According to DFT (LDA), the (100) surface of LaCN2F (Cmcm) (3.8 Å film) has an IP of 6.6 eV. According to DFT-r2SCAN, P on the Te site in a sheet of Mo1 Se1 Te1 (1 in every 12 substituted) (remark: doubtful) has an IP of 5.2 eV.